Q: What does ωB97M-V/SMD//B3LYP-D4 give for the aqueous Si(GeH3)(OH)2-GeH3 + HF reaction (Si–Ge cleavage, SiGe cluster model) (with 4 extra explicit water molecules and 1 M etchant, via an associative route) (remark: this method missed its lab check)?
A: The Gibbs free energy of association of the separated reactants into the reactant complex at 25 °C is 22.2 kJ mol⁻¹, the Gibbs energy change at 25 °C on going from the separated reactants to transition state 1 (Si-F formation accompanied by 3 H transfers) is 52.8 kJ mol⁻¹, the relative Gibbs energy of intermediate 1 (adduct, 25 °C, separated reactants = 0) is 44.2 kJ mol⁻¹, the Gibbs free energy change ΔG on going from the separated reactants to the second TS (Si–Ge scission) at 25 °C is 49.8 kJ mol⁻¹, the G(INT2) − G(separated reactants) at 25 °C (bond broken, new group on the center) is 35.5 kJ mol⁻¹ and the ΔG of the product complex vs. separated reactants (25 °C) is -94.3 kJ mol⁻¹.

Q: What does DFT (PBEsol) give for Ru (P63/mmc) (in shear on (0001) along [2-1-10], other stresses relaxed) (remark: past the first instability in r2SCAN)?
A: The τ_true(γ = 21%) is 17.6 GPa.

Task: estimate the harmonic transition-state theory on optB88-vdW//rev-vdW-DF2 result for the reaction Ir(MeCp)(chd)* → Ir(chd)* + (MeCp)* on Ir(211) precovered with 7.7 NH per nm² (1.82 nm² cell, chd: 1,3-cyclohexadiene) (remark: the same calculation in rev-vdW-DF2 missed its lab check on clean surfaces' barriers; the barrier may be far too high, as the path may not begin at the reactant's lowest pose; may be too fast, as any rise to the separated fragments isn't counted).
Answer: log10 of the probability of reaction per impinging gas molecule at 300 °C, provided the layer does not block it 0.0

Task: estimate the RPBE result for Pt diffusion along the fcc Cu Σ3[1-10](111) STGB (remark: the same calculation in r2SCAN missed its lab check).
Answer: migration energy of the Pt–vacancy pair on Cu sites along [1-10] 1.00 eV and migration energy of the Pt–vacancy pair on Cu sites along [11-2] 1.00 eV

Task: estimate the PBEsol on HSE06 geometries result for the complex formed by an Y substitutional on Hf and a W substitutional on Hf in HfZrO4 (HZO) (Pc) (polar orthorhombic phase, Hf and Zr in alternate (001) planes, charge -1, spin 1, about C1 symmetry, nucleus: O with 1 W at 2.04 Å, 1 Hf at 2.13 Å and 1 Zr at 2.15 Å, 2.04 Å from the atom with the most spin).
Answer: ¹⁷O isotropic hyperfine coupling constant 2.88 MHz, ¹⁷O dipolar hyperfine coupling T (A∥ = a_iso + 2T) 2.16 MHz, e²qQ/h for ¹⁷O 2.44 MHz and integrated spin magnetization in the atom's Voronoi volume 0.084 electrons

Q: What does rev-vdW-DF2 give for the reaction SiI3* → SiI2* + I* on Si-terminated hexagonal MoSi2(10-11) (remark: this method missed its lab check; the surface itself rearranges; an adsorbate has partly split; further bonds break past the saddle)?
A: The intrinsic activation energy of the surface step, from the adsorbed reactant is 0.04 eV.

Q: What does HSE06 hybrid DFT give for Cl on Se's site in orthorhombic Sb2Se3 (Pnma) (on the 4c site with 3 Sb neighbours at a mean 2.76 Å)?
A: The shortest Cl–Sb bond length, q = +1 is 2.73 Å, the displacement of Cl from the lattice site in charge state +1 is 0.17 Å, the shortest Cl–Sb bond length, q = -1 is 2.61 Å and the displacement of Cl from the lattice site in charge state -1 is 0.18 Å.

Q: What does r2SCAN+rVV10//rev-vdW-DF2 give for the reaction Al(acac)I* → Al(acac)* + I* on Al-terminated Ni2Al3(10-11) (acac: acetylacetonate) (remark: this method puts whole depositions too far uphill)?
A: The energy change of the surface reaction, each species adsorbed on its own is 0.24 eV.

Q: What does RPBE//rev-vdW-DF2 give for Mo(C6H6)2(g) + 3 N2H4(g) → Mo(s) + C6H6(g) + 6 HCN(g) + 6 H2(g) (remark: this method missed its lab check, putting depositions too far uphill)?
A: The reaction energy from total electronic energies is 4.34 eV, the ΔG_rxn (200 °C, each gas at 1 bar) is -3.62 eV, the ΔG_rxn (300 °C, each gas at 1 bar) is -4.92 eV and the ΔG_rxn (400 °C, each gas at 1 bar) is -6.24 eV.

Task: estimate the LAK on r2SCAN geometries result for an O atom (bonded to 3 In; 3.80 Å from the defect) at an O vacancy (charge 0; the missing O was bonded to 4 In; nearest metals In at 1.8 Å, In at 2.0 Å, In at 2.4 Å, In at 2.7 Å and In at 3.6 Å) in amorphous multicomponent oxide with In, Ga and Zn cations in a mole ratio of 4:1:1 (remark: such values missed their lab check; a learned potential made the glass; it may ionize in a larger cell).
Answer: ¹⁷O QCC (C_Q) 5.38 MHz

Q: What does LAK on r2SCAN geometries give for an O atom (bonded to 1 Ga and 3 Zn; 2.83 Å from the defect) at an O vacancy holding one H (charge -1; as H on metal; the missing O was bonded to 1 Ga and 2 Zn; nearest metals Zn at 1.4 Å, Ga at 1.6 Å, Zn at 2.3 Å, Zn at 3.2 Å and Zn at 3.3 Å) in amorphous Ga-Zn-O with Ga:Zn = 1:2 (remark: such values missed their lab check; a learned potential made the glass; metals trap two of the electrons, and in HSE06 such forms are almost never as stable as charge +1)?
A: The ¹⁷O QCC (C_Q) is -2.42 MHz.

Task: estimate the r2SCAN ΔSCF on r2SCAN+rVV10 geometries result for a Cl atom (in C6H18ClInSbSi2; bonded to In; accepting an H bond from O) of the adsorbed product of the step O-InCl2* + Sb(SiMe3)3 → O-InCl(Sb(SiMe3)2)* + SiMe3Cl (earlier: InCl3 monomer binds at O-H and loses Cl as HCl) on (101) face of alpha-cristobalite SiO2 carrying 4.9 hydroxyls per square nanometre as single silanols (adsorbed at a surface density of 0.61 × 10¹⁴ per cm²) (remark: not checked against measurements; the product may have lower forms).
Answer: initial-state component of the Cl 2p3/2 binding energy shift with respect to Cl bound to In in gaseous InCl3 -0.62 eV